{"formula": "amorphous gallium zinc oxide with an atomic Ga:Zn ratio of 5:1", "case": "Ga atom (bonded to 5 O; 3.95 Å from the defect) at interstitial H (charge +1; as a hydroxyl; nearest metals Ga at 2.4 Å, Ga at 2.4 Å, Ga at 2.6 Å, Zn at 2.7 Å and Zn at 3.1 Å)", "xc": "LAK on r²SCAN geometries", "remark": "such values missed their lab check; a learned potential made the glass", "NQCC C_Q for Ga-71 [MHz]": 17.6}
{"formula": "NH2/NH-terminated β-Si3N4(0001) (6.0 and 6.0 nm⁻², respectively)", "case": "reaction Si-N-H* + WF6 → Si-N-WF5* + HF (next cycle's ligand exchange; following N-H* + SiCl4 → N-SiCl3* + HCl and then N-SiCl3* + NH3 → N-SiCl2(NH2)* + HCl and then N-SiCl2(NH2)* + NH3 → N-SiCl(NH2)2* + HCl and then N-SiCl(NH2)2* + NH3 → N-Si(NH2)3* + HCl; the grafted Si is bonded to one NH of the surface), lateral cell size 1.50 nm²", "xc": "r²SCAN+rVV10", "slab HOMO energy vs. vacuum before reaction [eV]": -4.33, "slab LUMO energy relative to vacuum before the reaction step [eV]": -0.68, "change in outward dipole moment per cell from the initial surface to the transition state [e Å]": -0.57}
{"formula": "Si• with Ge, O and Si back bonds near the interface of HfO2/SiO2 on Si0.75Ge0.25(001) coherently strained to Si", "case": "0.6 Å into the Si0.75Ge0.25 from interface 1, the upper (001) face of Si0.75Ge0.25 against SiO2, total charge 0, reaction: Si• + H2O → Si-OH + H", "xc": "RPBE + transition-state theory with a kT/h prefactor", "remark": "one path at one site in one model; the released atom ends up bonded, not free; an end point may not be fully relaxed; the products have a lower arrangement; not checked against measurements", "zero-point-corrected log10 of the reverse reaction rate in s⁻¹ at 125 °C": 6.8, "zero-point-corrected log10 of the reverse reaction rate in s⁻¹ at 400 °C": 9.5}
{"formula": "GaN(10-10) with one NH2 adsorbed at each top-layer Ga site and one H at each top-layer N site", "case": "C atom (in C2H3O2, which has no bond to the surface; bonded to 3 H and C) of reacted acetic acid (split into C2H3O2 (with no bond to the surface) and H (on N)), θ = 1.01 nm⁻²", "xc": "r²SCAN ΔSCF on r²SCAN+rVV10 geometries", "remark": "its lab check passed, but had no case like this; other products may be lower", "binding energy Eb of the carbon 1s level with respect to the vacuum level of the surface without adsorbates (calibrated to one measured line) [eV]": 289.16}
{"formula": "zincblende GaAs", "case": "complex of a N-on-As substitution and a H interstitial, N↑ − N↓ equivalent to 1 μB at q = 0 and 0 μB at q = -1, higher-lying local minimum at q = 0", "xc": "DD-r²SCAN", "(0/−) CTL above the VBM [eV]": 0.77, "(0/−) CTL below the CBM [eV]": 0.57}
{"formula": "Al7BN8", "sg": "Cm", "case": "interstitial Mo, an ordered alloy", "xc": "G0W0 from r²SCAN + r²SCAN relaxation energies", "remark": "a lower state may be missing; less sure for a partly filled d or f shell; the host's gap may be too narrow; not converged with the cell's size; not checked against measurements", "(+/0) CTL above the VBM [eV]": 2.63, "(0/−) CTL above the VBM [eV]": 4.49}
{"formula": "Hf0.5Zr0.5O2/SiO2 on Si(001)", "case": "interstitial H (charge +1; 1.0 Å into the amorphous Hf0.5Zr0.5O2 from the SiO2/Hf0.5Zr0.5O2 interface nearest the channel's lower face; nearest its centre are H at 0.0 Å, O at 1.0 Å and Si at 2.2 Å) in a stack", "xc": "PBEsol on HSE06 geometries", "remark": "atoms' shifts narrowly missed their lab check; one small model of the interface", "initial-state O 1s XPS shift produced by the defect at a single atomic site 3.3 Å from its center [eV]": 0.64, "initial-state Hf 4f XPS shift produced by the defect at a single atomic site 3.5 Å from its center [eV]": 0.19, "initial-state O 1s XPS shift produced by the defect at a single atomic site 3.5 Å from its center [eV]": 0.20, "initial-state Zr 3d XPS shift produced by the defect at a single atomic site 3.5 Å from its center [eV]": 0.12}
{"formula": "(0001) face of α-quartz SiO2 bearing 9.7 geminal Si–OH per nm², after 2.8 HF per nm² were added", "case": "one impact of a neutral 25 eV Ar atom, θ = 0°, aim point 0.1 Å from the topmost Si atom, impact parameters 1.57 Å to H at 1.6 Å above the top and 1.78 Å to O at 1.6 Å above the top, T = 0 K", "xc": "PBEsol on r²SCAN geometries", "remark": "not checked against measurements; one trajectory, not a mean", "energy of the relaxed post-impact slab and all outgoing species at rest, relative to the initial slab plus the isolated projectile [eV]": 1.44}
{"formula": "cubic Y2O3", "sg": "Ia-3", "case": "N on O's site, net spin 1 μB at charge +4 and 2 μB at charge +3, in a metastable form at charge +3", "xc": "hybrid DFT (HSE06)", "remark": "it has rearranged away from the named sites; one charge is never the lowest (negative U); a lower electronic state was found; from an extrapolated curve; such barriers missed their lab check, and real ones can be far lower", "ΔEb for electron capture, q = +4 (classical, from potential energy curves along the configuration coordinate) [eV]": 0.76}
{"formula": "amorphous In-Ga-Zn oxide (In:Ga:Zn = 4:1:1)", "case": "Zn atom (bonded to 4 O; 2.66 Å from the defect) at interstitial H (charge -1; as H on metal; nearest metals Ga at 1.6 Å, Zn at 1.8 Å, In at 2.5 Å, Zn at 2.7 Å and Ga at 3.1 Å)", "xc": "DFT (r2SCAN)", "remark": "not checked against measurements; a learned potential made the glass; usually not the lowest form at this charge; includes a lasting rearrangement of the glass; without the cell's charged background, about 0.2 eV higher per unit of positive charge; with the core hole its sign may differ", "initial-state zinc 1s core-electron binding energy minus its mean value in the film without defects [eV]": -0.21, "defect-induced initial-state shift in the Zn 1s binding energy of the same atom [eV]": 0.10}
{"formula": "aqueous Si–N cleavage of the Si(NHSiH3)2(NH2)-NH2 cluster model of SiN_x with water as the reactant and NH3 as the promoter", "case": "associative pathway, 3 additional explicit waters, etchant concentration 1 mol/L", "xc": "ωB97M-V/SMD//B3LYP-D4", "remark": "this method missed its lab check; ωB97M-V's Si-N barriers are far below those from measured etch rates", "largest free energy barrier at 25 °C measured from the reactants or any preceding minimum [kJ/mol]": 72.3, "lg(k/s⁻¹) per bond from Eyring theory at 25 °C and c(etchant) = 1 mol/L": 0.1, "decimal logarithm of the second-order Eyring rate coefficient per bond in dm³ mol⁻¹ s⁻¹ at 25 °C and infinite dilution": 0.1}
{"formula": "amorphous gallium zinc oxide with an atomic Ga:Zn ratio of 2:1", "case": "O atom (bonded to 2 Ga and 1 Zn at 1.84 to 2.07 Å), undefected host, quenched structure no. 8", "xc": "r²SCAN with semicore states", "remark": "such values missed their lab check; a learned potential made the glass; the sign means little, as η is near 1", "C_Q(¹⁷O) [MHz]": -4.92}
{"formula": "amorphous In-Ga oxide (In:Ga = 1:1)", "case": "nearest metal to an H on metal at an O vacancy holding one H (charge +1)", "xc": "r²SCAN ΔSCF", "remark": "not checked against measurements; a learned potential made the glass; some sites include a lasting rearrangement of the glass", "site-to-site variation (1σ) in the Ga 2p core-level shift across the 17 sites where the atom in question is Ga [eV]": 0.28}
{"formula": "Ge(111), with one Br on each top Ge atom", "case": "etch step (*Ge)3GeBr + HF(g) → (*Ge)3GeF + HBr(g) (HF replacing Br), 1.25 nm² cell", "xc": "ωB97M-V//r²SCAN+rVV10 with a CCSD(T) cluster correction", "remark": "r2SCAN+rVV10 missed its lab check on barriers; a higher saddle may lie on the way", "Ea from the adsorbed state [eV]": 1.80, "TS energy relative to separated reactants [eV]": 1.63, "reverse activation barrier relative to the adsorbed products [eV]": 1.28}
{"formula": "amorphous In-Zn oxide (In:Zn = 2:1)", "case": "O atom (bonded to 2 In and 2 Zn; 2.80 Å from the defect) at an O vacancy holding one H (charge -1; as H on metal; the missing O was bonded to 2 In and 2 Zn; nearest metals Zn at 1.8 Å, In at 1.8 Å, Zn at 2.3 Å, In at 2.3 Å and Zn at 3.3 Å)", "xc": "HSE06 on r²SCAN geometries", "remark": "such values missed their lab check; a learned potential made the glass; the structure isn't a minimum in HSE06; it may ionize in a larger cell; metals trap two of the electrons, and in HSE06 such forms are almost never as stable as charge +1", "C_Q(¹⁷O) [MHz]": -1.72}
{"formula": "an O vacancy with added H near the interface of Si4O5N2 on Si(001)", "case": "4.7 Å into the amorphous Si4O5N2 from interface 1", "xc": "hybrid DFT (HSE06)", "remark": "one site in one model; its depth differs with its charge", "total spin magnetisation in charge state -1 [μB]": 0.00, "nearest-neighbour distance of the H atom (H–Si), q = -1 [Å]": 1.468, "partial charge of the hydrogen atom from intrinsic atomic orbitals, charge state -1 [e]": -0.19}